1. dissociative ionization of gas-phase GaHCl2 by electron impact to give GaCl2⁺ + H + 2e⁻: ωB97M-V//ωB97X-D3(BJ) (remark: not checked against measurements) reaction threshold energy from thermochemistry at 0 K 11.40 eV
2. OH-terminated amorphous SiO2 (4.1 OH nm⁻²), tetrakis(dimethylamido)titanium adsorbed on a full inhibitor layer of acetic acid (bound by AcOH + OH* → C2H3O2* + H2O; 3.4 per nm²), 1.45 nm² cell, gas at 10 Pa: transition-state theory on ωB97M-V//r²SCAN+rVV10 (remark: not checked against measurements; one patch of a glass that a learned potential made; the slab has a lower form; with estimated vibrations) log10 of the equilibrium site occupancy (fraction of sites) by the intact molecule at 250 °C, neglecting reactions -7.9